Calculations on MnVCAs [P-3m1] with r2SCAN yield an elastic constant C11 of 267 GPa, an elastic constant C12 of 91.8 GPa, an elastic constant C13 of 105 GPa, an elastic constant C33 of 246 GPa, an elastic constant C44 of 126 GPa and an elastic constant C14 of -6.1 GPa. With r2SCAN+U, we obtain for Sr2GdMoO6 [P21/c] an elastic constant C44 of 61.4 GPa, an elastic constant C55 of 54.6 GPa, an elastic constant C66 of 75.1 GPa, an elastic constant C15 of 4.6 GPa, an elastic constant C25 of 6.7 GPa and an elastic constant C35 of -10.8 GPa. With r2SCAN, we obtain for Ba8SrPd4 [C2/m] an elastic constant C46 of 1.3 GPa. With r2SCAN, we obtain for Rh2FeCr [Pmmm] an elastic constant C44 of 164 GPa, an elastic constant C55 of 88.2 GPa and an elastic constant C66 of 160 GPa. With r2SCAN, we obtain for InAuNb6 [Pm-3] an elastic constant C11 of 294 GPa, an elastic constant C12 of 120 GPa and an elastic constant C44 of 31.1 GPa. Calculations on C12H22Si2 [P21/c] with r2SCAN+rVV10 yield an elastic constant C44 of 10.1 GPa, an elastic constant C55 of 5.9 GPa, an elastic constant C66 of 4.2 GPa, an elastic constant C15 of -0.5 GPa, an elastic constant C25 of -1.2 GPa and an elastic constant C35 of -1.0 GPa. With r2SCAN, we obtain for VCuS2 [P63/mmc] an elastic constant C11 of 117 GPa, an elastic constant C12 of 7.2 GPa, an elastic constant C13 of 46.1 GPa, an elastic constant C33 of 395 GPa and an elastic constant C44 of 15.0 GPa. Calculations on CoTeO4 [P21/c] with r2SCAN+U yield an elastic constant C46 of -46.0 GPa. Calculations on LiZnSO4F [Pnma] with r2SCAN yield an elastic constant C44 of 47.0 GPa, an elastic constant C55 of 32.2 GPa and an elastic constant C66 of 31.6 GPa. With r2SCAN, we obtain for Nd2Ta2O7Cl2 [C2/m] an elastic constant C44 of 58.9 GPa, an elastic constant C55 of 44.3 GPa, an elastic constant C66 of 70.5 GPa, an elastic constant C15 of -22.9 GPa, an elastic constant C25 of -1.2 GPa and an elastic constant C35 of -19.9 GPa. Calculations on Cr2La2C3 [C2/m] with r2SCAN yield an elastic constant C44 of 34.0 GPa, an elastic constant C55 of 55.0 GPa, an elastic constant C66 of 73.1 GPa, an elastic constant C15 of -12.1 GPa, an elastic constant C25 of 11.5 GPa and an elastic constant C35 of 17.5 GPa. With r2SCAN, we obtain for AuPtCa6 [Amm2] an elastic constant C44 of 14.9 GPa, an elastic constant C55 of 10.5 GPa and an elastic constant C66 of 19.5 GPa. Calculations on Ni4Ge3Si [Pm] with r2SCAN yield an elastic constant C44 of 86.2 GPa, an elastic constant C55 of 122 GPa, an elastic constant C66 of 121 GPa, an elastic constant C15 of 4.4 GPa, an elastic constant C25 of -0.4 GPa and an elastic constant C35 of -6.8 GPa. Calculations on K4P2O6·4H2O [Cc] with r2SCAN yield an elastic constant C11 of 58.5 GPa, an elastic constant C12 of 24.8 GPa, an elastic constant C13 of 19.4 GPa, an elastic constant C22 of 46.4 GPa, an elastic constant C23 of 31.4 GPa and an elastic constant C33 of 51.3 GPa. With r2SCAN, we obtain for In2CuSc [I4/mmm] an elastic constant C11 of 148 GPa, an elastic constant C12 of 41.3 GPa, an elastic constant C13 of 58.0 GPa, an elastic constant C33 of 118 GPa, an elastic constant C44 of 51.1 GPa and an elastic constant C66 of 35.9 GPa. With r2SCAN, we obtain for Ti4Sr2O9F2 [C2/m] an elastic constant C44 of 87.0 GPa, an elastic constant C55 of 47.2 GPa, an elastic constant C66 of 64.3 GPa, an elastic constant C15 of 21.4 GPa, an elastic constant C25 of 11.7 GPa and an elastic constant C35 of 4.5 GPa.